Computed values

Formula	Symmetry	System	Theory	Remark	Result
surface reaction MoOCl4_ads → MoCl4_ads + O_ads on Mo(321) with 5.4 × 10¹⁴ cm⁻² of preadsorbed Al	-	1.11 nm² cell	r2SCAN+rVV10//rev-vdW-DF2	the same calculation in rev-vdW-DF2 missed its lab check on clean surfaces' barriers	energy of the transition state relative to the gas-phase reactant -5.13 eV
GaP (F-43m) with Sn on 6.25% of the Ga sites (1.5×10²¹ cm⁻³)	-	periodic array of neutral dopants, at the undoped r2SCAN lattice, no spin-orbit coupling	DFT (r2SCAN)	the same calculation in HSE06 missed its lab check; the sampled k-points may miss some valleys	Fermi level above the valence band edge 2.073 eV; optical effective mass of the electrons 0.408 m_e; unscreened plasma energy 2.28 eV
P-4m2 Si3Ge with 3.8×10²⁰ B atoms/cm³ occupying 1.04% of the Si positions	-	ordered alloy, periodic array of neutral dopants, site beside 4 Si, at the undoped r2SCAN lattice, site symmetry -42m, no spin-orbit coupling	TASK on r2SCAN geometries	not checked against measurements; another form is close in energy, and other methods may prefer it	shift of the valence band edge on doping (aligned at the host's cores) 0.048 eV; spectral weight kept by the valence band edge 99 %; share of the valence band edge on B 1.1 %; shift of the conduction band edge on doping (aligned at the host's cores) 0.016 eV; spectral weight kept by the conduction band edge 100 %; share of the conduction band edge on B 0.0 %
non-crystalline In–Ga–Zn oxide with [In]:[Ga]:[Zn] = 2:1:2	-	O atom (bonded to 2 In and 2 Zn; to 2 In and 1 Zn without the defect; 3.00 Å from the defect) at an O vacancy holding two H (charge +2; as one H on metal and a hydroxyl; the missing O was bonded to 1 In, 1 Ga and 1 Zn; nearest metals Ga at 1.7 Å, In at 2.3 Å, Zn at 2.4 Å, In at 3.3 Å and Zn at 3.4 Å)	DFT (r2SCAN)	not checked against measurements; a learned potential made the glass; without the cell's charged background, about 0.2 eV higher per unit of positive charge; with the core hole its sign may differ	initial-state O 1s binding-energy shift (relative to its element's mean in the defect-free film) 0.05 eV; initial-state O 1s binding-energy shift (relative to the same atom without the defect) 0.68 eV
bare Rh(111) surface	-	reaction Me* → CH2* + H* (ligand's decomposition on a metal; following CH4 → Me* + H), 0.99 nm² cell	r2SCAN+rVV10	r2SCAN+rVV10's magnetism here may be an artefact	Bader charge of the reacting C atom at the transition state -0.34 e; Bader charge of the reacting H atom at the transition state 0.01 e
hydrolysis of the Si–O bond in SiF3-OAl(OH)2(H2O) (aluminum silicate cluster model) by water in aqueous solution	-	3 further explicit waters, in pure water, associative path	ωB97M-V/SMD//B3LYP-D4	this method missed its lab check; includes the metal's uptake of water; the metal may hold too few waters; forms with a further bridge, which can be much lower, were left out	Gibbs energy of the product complex relative to the separated reactants (25 °C) 0.8 kJ/mol
4H-SiC	P63mc	niobium at the silicon position (Nb_{Si}), 4H polytype, charge -1, spin 1, on the quasi-cubic site of Si, about C3v symmetry, nucleus: C with 4 Si at 1.88 Å, 4.24 Å from the atom with the most spin, mean of 6 alike	DD-PBE0 on HSE06 geometries	-	isotropic ¹³C hyperfine coupling a 5.25 MHz; axial ¹³C hyperfine coupling b (A∥ = a + 2b) 0.44 MHz; net spin on the atom (in its Voronoi cell) 0.008 electrons
antipolar Pbca ZrO2:Al (Al on 6.25% of cation sites, compensating O vacancies on 1.56% of O sites), adjacent cation planes normal to b of the polar phase filled with dopant in turn	-	stress-free, Zr30Al2O63 cell	r2SCAN+rVV10	-	volume per cation site 33.29 Å³
gaseous SiMe2(iBu)	-	name: isobutyldimethylsilicon	binary-encounter-Bethe (BEB) theory on G0W0 levels//ωB97X-D3(BJ)	not checked against measurements	electron energy at the peak of the ionization cross section 68 eV
missing oxygen atom near the interface of o-HfO2(100) on a-SiO2	-	0.3 Å into the orthorhombic HfO2 from interface 1	hybrid DFT (HSE06)	one site in one model; this method missed its lab check	transition level above valence band of orthorhombic HfO2 (+2/0) 3.77 eV; transition level above valence band of orthorhombic HfO2 (0/-1) 5.04 eV; transition level above valence band of orthorhombic HfO2 (-1/-2) 5.13 eV
Ir(CH2CHCHCH)* → Ir* + CH2CHCHCH* on the Ir(100) surface	-	-	RPBE//rev-vdW-DF2	this method puts whole depositions too far uphill	reaction energy (each species adsorbed separately) -0.10 eV
perovskite SrHfO3 with 2 Gd for Sr and 1 Sr vacancy in 8 formula units	-	lowest arrangement found, stress-free, space group Pm, pseudocubic axes a ≤ b ≤ c	PBEsol on r2SCAN+rVV10 geometries	not checked against measurements	mean Born effective charge of Hf along a 5.47 e; mean Born effective charge of Hf along b 5.62 e; mean Born effective charge of Hf along c 5.70 e; mean Born effective charge of O along a -2.66 e; mean Born effective charge of O along b -2.69 e; mean Born effective charge of O along c -2.74 e
Nb	Im-3m	interstitial palladium atom (Pd_{i})	DFT (r2SCAN)	-	Bader charge of Pd -1.42 e; magnetic moment of Pd 0 μB; relaxation volume 24.3 Å³; shortest Pd-Nb distance 2.36 Å
amorphous In-Ga oxide (In:Ga = 2:1)	-	O atom (bonded to 1 In and 2 Ga; 2.67 Å from the defect) at interstitial H (charge -1; as H on metal; nearest metals Ga at 1.7 Å, In at 2.2 Å, In at 2.8 Å, Ga at 2.9 Å and Ga at 3.1 Å)	DFT (r2SCAN)	such values missed their lab check; a learned potential made the glass; the structure isn't a minimum in HSE06; usually not the lowest form at this charge	quadrupole coupling C_Q of ¹⁷O 4.26 MHz; field-gradient asymmetry η 0.69
alpha-Al2O3	-	complex formed by an interstitial hydrogen atom and gallium at the aluminum position (H_{i}–Ga_{Al}), net spin 0 μB at charge -1 and 1 μB at charge -2	DFT (r2SCAN)	such values missed their lab check	relaxation energy (charge -1, from the geometry of charge -2) 1.67 eV; Huang Rhys factor (charge -1, from the geometry of charge -2) 29; effective phonon energy (charge -1, along the -1/-2 configuration coordinate) 49 meV; effective phonon energy (charge -2, along the -1/-2 configuration coordinate) 46 meV; emission width at 0 K (hole capture at charge -2) 0.72 eV
GaAs	-	complex formed by tin at the gallium position and boron at the gallium position (Sn_{Ga}–B_{Ga}), charge +1, Cs symmetry, local vibrational mode: the 3rd highest of 3	DFT (r2SCAN)	-	harmonic wavenumber 485 cm-1; harmonic wavenumber (64-site cell, one k-point) 471 cm-1; harmonic wavenumber (¹⁰B in place of ¹¹B at the defect's B) 507 cm-1